[HSE06 on r2SCAN geometries] amorphous In-Ga-Zn oxide (In:Ga:Zn = 5:1:6), O atom (bonded to 4 Zn; 3.09 Å from the defect) at interstitial H (charge +1; as a hydroxyl; nearest metals Zn at 2.4 Å, Ga at 2.6 Å, Zn at 2.6 Å, Zn at 2.7 Å and In at 2.8 Å) (remark: such values missed their lab check; a learned potential made the glass): ¹⁷O NMR quadrupolar coupling parameter C_Q = 0.81 MHz
[r²SCAN] amorphous Ga-Zn oxide (Ga:Zn = 1:1), O atom (bonded to 1 Ga and 2 Zn at 1.84 to 1.99 Å), defect-free, quenched sample 5 (remark: such values missed their lab check; a learned potential made the glass): ¹⁷O NMR quadrupolar coupling parameter C_Q = 4.52 MHz, EFG asymmetry parameter η = 0.37
[HSE06 on r2SCAN geometries] a-Ga-Zn-O (cation ratio Ga:Zn = 1:2), O atom (bonded to 3 Zn; 3.10 Å from the defect) at an O vacancy (charge 0; the missing O was bonded to 1 Ga and 3 Zn; nearest metals Zn at 1.4 Å, Zn at 1.8 Å, Zn at 1.8 Å, Ga at 3.2 Å and Zn at 3.2 Å) (remark: such values missed their lab check; a learned potential made the glass; includes a lasting rearrangement of the glass): ¹⁷O NMR quadrupolar coupling parameter C_Q = 4.98 MHz
[HSE06 on r2SCAN geometries] a-In-Ga-O (cation ratio In:Ga = 1:2), O atom (bonded to 3 Ga; to 1 In and 2 Ga without the defect; 3.91 Å from the defect) at an O vacancy holding one H (charge -1; as H on metal; the missing O was bonded to 3 In and 1 Ga; nearest metals Ga at 1.8 Å, In at 2.2 Å, In at 2.4 Å, In at 2.7 Å and Ga at 2.8 Å) (remark: such values missed their lab check; a learned potential made the glass; metals trap two of the electrons, and in HSE06 such forms are almost never as stable as charge +1; includes a lasting rearrangement of the glass): ¹⁷O NMR quadrupolar coupling parameter C_Q = 5.93 MHz
[HSE06 on r2SCAN geometries] low-density a-InGaZnO4 model with ρ = 4.75 g·cm⁻³, O atom (bonded to 1 In and 2 Ga; 3.92 Å from the defect) at an O vacancy with one H 3.0 Å away (charge -1; as H on metal; the missing O was bonded to 2 In and 1 Zn; the metals nearest to the vacant site are In at 1.4 Å, In at 2.4 Å, Zn at 2.6 Å, Ga at 3.1 Å and In at 3.7 Å) (remark: such values missed their lab check; a learned potential made the glass; metals trap two of the electrons, and in HSE06 such forms are almost never as stable as charge +1): ¹⁷O NMR quadrupolar coupling parameter C_Q = 5.71 MHz
[r²SCAN] amorphous In-Ga-Zn-O (In:Ga:Zn = 1:1:4), O atom (bonded to 1 Ga and 2 Zn; 1.71 Å from the defect) at an O vacancy holding two H (charge +2; as one H on metal and a hydroxyl; the missing O was bonded to 2 In and 2 Zn; nearest metals In at 1.9 Å, Zn at 2.1 Å, Zn at 2.2 Å, Ga at 3.1 Å and In at 3.2 Å) (remark: such values missed their lab check; a learned potential made the glass): ¹⁷O NMR quadrupolar coupling parameter C_Q = 4.77 MHz, EFG asymmetry parameter η = 0.41
[r²SCAN] a-In-Zn-O (cation ratio In:Zn = 1:3), O atom (bonded to 3 In; 2.91 Å from the defect) at an O vacancy holding two H (charge +2; as one H on metal and a hydroxyl; the missing O was bonded to 1 In and 3 Zn; nearest metals In at 1.9 Å, Zn at 2.2 Å, Zn at 2.2 Å, Zn at 2.3 Å and In at 3.3 Å) (remark: such values missed their lab check; a learned potential made the glass): ¹⁷O NMR quadrupolar coupling parameter C_Q = 4.70 MHz, EFG asymmetry parameter η = 0.68
[HSE06 on r2SCAN geometries] amorphous In-Ga-Zn-O (In:Ga:Zn = 2:1:3), O atom (bonded to 4 Zn; 3.95 Å from the defect) at interstitial H (charge +1; as a hydroxyl; nearest metals Zn at 2.4 Å, In at 2.7 Å, In at 2.7 Å, Zn at 2.9 Å and Zn at 3.0 Å) (remark: such values missed their lab check; a learned potential made the glass): ¹⁷O NMR quadrupolar coupling parameter C_Q = 1.79 MHz
[HSE06 on r2SCAN geometries] a-Ga-Zn-O (cation ratio Ga:Zn = 2:1), O atom (bonded to 2 Ga and 1 Zn; 3.11 Å from the defect) at interstitial H (charge -1; as a hydroxyl; nearest metals Ga at 2.4 Å, Ga at 2.5 Å, Ga at 2.6 Å, Ga at 2.8 Å and Zn at 3.0 Å) (remark: such values missed their lab check; a learned potential made the glass; metals trap two of the electrons; includes a lasting rearrangement of the glass): ¹⁷O NMR quadrupolar coupling parameter C_Q = 5.36 MHz
[LAK on r2SCAN geometries] a-In-Zn-O (cation ratio In:Zn = 5:1), O atom (bonded to 2 In and 1 Zn; 2.70 Å from the defect) at two interstitial H from a split H2 (charge 0; as one H on metal and a hydroxyl; the metals nearest to either H are In at 1.8 Å, Zn at 2.3 Å, Zn at 2.4 Å, In at 2.8 Å and In at 2.8 Å) (remark: such values missed their lab check; a learned potential made the glass): ¹⁷O NMR quadrupolar coupling parameter C_Q = 5.07 MHz
[HSE06 on r2SCAN geometries] a-In-Zn-O (cation ratio In:Zn = 2:1), O atom (bonded to 2 In and 2 Zn; 3.24 Å from the defect) at interstitial H (charge -1; as H on metal; nearest metals Zn at 1.6 Å, Zn at 2.2 Å, Zn at 2.7 Å, In at 2.8 Å and Zn at 3.0 Å) (remark: such values missed their lab check; a learned potential made the glass; usually not the lowest form at this charge; includes a lasting rearrangement of the glass): ¹⁷O NMR quadrupolar coupling parameter C_Q = -3.22 MHz
[r²SCAN] amorphous In-Ga-Zn-O (In:Ga:Zn = 3:1:1), O atom (bonded to 3 In and 1 Ga; 3.06 Å from the defect) at an O vacancy (charge 0; the missing O was bonded to 3 In; nearest metals In at 1.7 Å, In at 1.9 Å, In at 2.0 Å, In at 3.6 Å and Zn at 3.7 Å) (remark: such values missed their lab check; a learned potential made the glass): ¹⁷O NMR quadrupolar coupling parameter C_Q = -2.06 MHz, EFG asymmetry parameter η = 0.85
[HSE06 on r2SCAN geometries] a-Ga-Zn-O (cation ratio Ga:Zn = 5:1), O atom (bonded to 3 Ga at 1.85 to 1.89 Å) (the lower in coupling of 2 such), defect-free, quenched sample 7 (remark: such values missed their lab check; a learned potential made the glass): ¹⁷O NMR quadrupolar coupling parameter C_Q = 5.24 MHz
[HSE06 on r2SCAN geometries] Ga2O3 (amorphous), O atom (bonded to 3 Ga; 2.80 Å from the defect) at interstitial H (charge -1; as H on metal; nearest metals Ga at 1.6 Å, Ga at 1.8 Å, Ga at 2.8 Å, Ga at 2.8 Å and Ga at 3.0 Å) (remark: such values missed their lab check; a learned potential made the glass; usually not the lowest form at this charge; includes a lasting rearrangement of the glass): ¹⁷O NMR quadrupolar coupling parameter C_Q = 5.08 MHz
[r²SCAN] amorphous In-Ga-Zn oxide (In:Ga:Zn = 1:4:1), O atom (bonded to 1 In and 2 Ga at 1.83 to 2.24 Å), defect-free, quenched sample 5 (remark: such values missed their lab check; a learned potential made the glass): ¹⁷O NMR quadrupolar coupling parameter C_Q = 5.72 MHz, EFG asymmetry parameter η = 0.45
[LAK on r2SCAN geometries] amorphous In-Ga-Zn oxide (In:Ga:Zn = 2:3:1), O atom (bonded to 4 In; 3.06 Å from the defect) at an O vacancy holding one H (charge +1; as H on metal; the missing O was bonded to 1 In, 2 Ga and 1 Zn; nearest metals Ga at 1.8 Å, Zn at 2.2 Å, In at 2.4 Å, Ga at 3.1 Å and Zn at 3.5 Å) (remark: such values missed their lab check; a learned potential made the glass; includes a lasting rearrangement of the glass): ¹⁷O NMR quadrupolar coupling parameter C_Q = 1.16 MHz
[r²SCAN] amorphous In2O3, O atom (neighbours In at 2.15 Å (which has 6 O), In at 2.17 Å (4 O), In at 2.18 Å (6 O), In at 2.24 Å (5 O); 2.6 Å from the defect) at an O vacancy with one H 2.1 Å away (charge -1; as H on metal; the missing O was bonded to 3 In; the metals nearest to the vacant site are In at 1.6 Å, In at 1.8 Å, In at 2.1 Å, In at 3.6 Å and In at 3.8 Å) (remark: such values missed their lab check; a learned potential made the glass; it may ionize in a larger cell; metals trap two of the electrons, and in HSE06 such forms are almost never as stable as charge +1): ¹⁷O NMR quadrupolar coupling parameter C_Q = 2.11 MHz, EFG asymmetry parameter η = 0.70
[LAK on r2SCAN geometries] a-In-Ga-O (cation ratio In:Ga = 2:1), O atom (bonded to 1 In and 2 Ga; to 2 In and 2 Ga without the defect; 3.88 Å from the defect) at an O vacancy (charge 0; the missing O was bonded to 1 In and 2 Ga; nearest metals In at 1.5 Å, Ga at 1.9 Å, In at 3.2 Å, Ga at 3.2 Å and Ga at 3.4 Å) (remark: such values missed their lab check; a learned potential made the glass; includes a lasting rearrangement of the glass): ¹⁷O NMR quadrupolar coupling parameter C_Q = 4.31 MHz
[r²SCAN] amorphous In-Ga-Zn-O (In:Ga:Zn = 1:3:6), O atom (bonded to 1 In, 1 Ga and 2 Zn; 2.86 Å from the defect) at an O vacancy (charge +2; the missing O was bonded to 1 Ga and 2 Zn; nearest metals Zn at 1.8 Å, Ga at 2.4 Å, Zn at 2.5 Å, Zn at 2.7 Å and Ga at 2.8 Å) (remark: such values missed their lab check; a learned potential made the glass; includes a lasting rearrangement of the glass): ¹⁷O NMR quadrupolar coupling parameter C_Q = 4.58 MHz, EFG asymmetry parameter η = 0.12
[LAK on r2SCAN geometries] a-In-Zn-O (cation ratio In:Zn = 1:2), O atom (bonded to 1 In and 3 Zn; 3.35 Å from the defect) at an O vacancy (charge 0; the missing O was bonded to 2 In and 2 Zn; nearest metals In at 1.8 Å, Zn at 1.8 Å, Zn at 2.5 Å, In at 2.7 Å and Zn at 3.1 Å) (remark: such values missed their lab check; a learned potential made the glass; the sign means little, as η is near 1): ¹⁷O NMR quadrupolar coupling parameter C_Q = 1.91 MHz
[r²SCAN] amorphous In-Ga oxide (In:Ga = 1:1), O atom (bonded to 1 In and 2 Ga; 3.07 Å from the defect) at an O vacancy (charge +2; the missing O was bonded to 3 In and 1 Ga; nearest metals In at 2.0 Å, In at 2.1 Å, Ga at 2.3 Å, In at 2.5 Å and Ga at 3.3 Å) (remark: such values missed their lab check; a learned potential made the glass; the sign means little, as η is near 1): ¹⁷O NMR quadrupolar coupling parameter C_Q = 3.77 MHz, EFG asymmetry parameter η = 0.92
[LAK on r2SCAN geometries] amorphous In-Ga-Zn oxide (In:Ga:Zn = 2:1:1), O atom (bonded to 3 In; to 4 In without the defect; 3.29 Å from the defect) at interstitial H (charge +1; as a hydroxyl; nearest metals Zn at 2.6 Å, In at 2.7 Å, In at 3.0 Å, In at 3.0 Å and In at 3.0 Å) (remark: such values missed their lab check; a learned potential made the glass; includes a lasting rearrangement of the glass): ¹⁷O NMR quadrupolar coupling parameter C_Q = 5.02 MHz
[r²SCAN] a-In-Ga-O (cation ratio In:Ga = 1:5), O atom (bonded to 1 In and 2 Ga; 3.90 Å from the defect) at an O vacancy holding one H (charge +1; as H on metal; the missing O was bonded to 3 Ga; nearest metals Ga at 1.5 Å, Ga at 1.9 Å, Ga at 3.4 Å, Ga at 3.6 Å and Ga at 3.6 Å) (remark: such values missed their lab check; a learned potential made the glass; includes a lasting rearrangement of the glass): ¹⁷O NMR quadrupolar coupling parameter C_Q = 5.75 MHz, EFG asymmetry parameter η = 0.33
[r²SCAN] amorphous In-Ga-Zn-O (In:Ga:Zn = 4:1:1), O atom (neighbours In at 2.02 Å (which has 5 O), In at 2.13 Å (5 O), In at 2.15 Å (5 O); 3.08 Å from the defect) at interstitial H (charge -1; as H on metal; nearest metals Zn at 1.8 Å, In at 1.8 Å, Zn at 3.2 Å, Ga at 3.4 Å and Ga at 3.7 Å) (remark: such values missed their lab check; a learned potential made the glass; usually not the lowest form at this charge; includes a lasting rearrangement of the glass): ¹⁷O NMR quadrupolar coupling parameter C_Q = 5.63 MHz, EFG asymmetry parameter η = 0.33
[r²SCAN] amorphous In-Ga-Zn-O (In:Ga:Zn = 1:3:2), O atom (bonded to 2 Ga and 1 Zn at 1.82 to 1.99 Å), defect-free, quenched sample 6 (remark: such values missed their lab check; a learned potential made the glass): ¹⁷O NMR quadrupolar coupling parameter C_Q = -4.50 MHz, EFG asymmetry parameter η = 0.74
[HSE06 on r2SCAN geometries] a-Ga-Zn-O (cation ratio Ga:Zn = 1:5), O atom (bonded to 4 Zn; 3.39 Å from the defect) at an O vacancy holding one H (charge -1; as H on metal; the missing O was bonded to 4 Zn; nearest metals Zn at 1.9 Å, Zn at 2.0 Å, Zn at 2.1 Å, Zn at 2.2 Å and Zn at 3.4 Å) (remark: such values missed their lab check; a learned potential made the glass; it may ionize in a larger cell; metals trap two of the electrons, and in HSE06 such forms are almost never as stable as charge +1; the sign means little, as η is near 1): ¹⁷O NMR quadrupolar coupling parameter C_Q = -2.27 MHz
[LAK on r2SCAN geometries] amorphous In-Ga-Zn oxide (In:Ga:Zn = 10:1:1), O atom (bonded to 2 In and 1 Zn; 3.08 Å from the defect) at an O vacancy holding one H (charge +1; as H on metal; the missing O was bonded to 3 In and 1 Ga; nearest metals Ga at 1.8 Å, In at 2.2 Å, In at 2.5 Å, In at 2.8 Å and In at 3.6 Å) (remark: such values missed their lab check; a learned potential made the glass; the structure isn't a minimum in HSE06): ¹⁷O NMR quadrupolar coupling parameter C_Q = 3.20 MHz
[HSE06 on r2SCAN geometries] amorphous In-Ga-Zn oxide (In:Ga:Zn = 3:1:2), O atom (bonded to 2 In and 1 Ga; 3.79 Å from the defect) at interstitial H (charge -1; as a hydroxyl; nearest metals Zn at 2.4 Å, Zn at 2.5 Å, Ga at 2.9 Å, Ga at 3.2 Å and In at 3.3 Å) (remark: such values missed their lab check; a learned potential made the glass; it may ionize in a larger cell; metals trap two of the electrons, and in HSE06 such forms are almost never as stable as charge +1; includes a lasting rearrangement of the glass): ¹⁷O NMR quadrupolar coupling parameter C_Q = 3.69 MHz
[HSE06 on r2SCAN geometries] a-In-Ga-O (cation ratio In:Ga = 3:1), O atom (bonded to 2 In and 1 Ga; 3.75 Å from the defect) at interstitial H (charge -1; as a hydroxyl; nearest metals In at 2.4 Å, Ga at 2.6 Å, In at 2.6 Å, In at 2.7 Å and In at 2.8 Å) (remark: such values missed their lab check; a learned potential made the glass; it may ionize in a larger cell; metals trap two of the electrons, and in HSE06 such forms are almost never as stable as charge +1): ¹⁷O NMR quadrupolar coupling parameter C_Q = 6.48 MHz
[LAK on r2SCAN geometries] amorphous In-Ga-Zn-O (In:Ga:Zn = 3:2:1), O atom (bonded to 2 In and 1 Ga; 3.46 Å from the defect) at interstitial H (charge -1; as a hydroxyl; nearest metals Ga at 2.4 Å, Ga at 2.5 Å, Zn at 2.5 Å, In at 2.7 Å and In at 2.7 Å) (remark: such values missed their lab check; a learned potential made the glass; it may ionize in a larger cell; metals trap two of the electrons, and in HSE06 such forms are almost never as stable as charge +1): ¹⁷O NMR quadrupolar coupling parameter C_Q = 4.03 MHz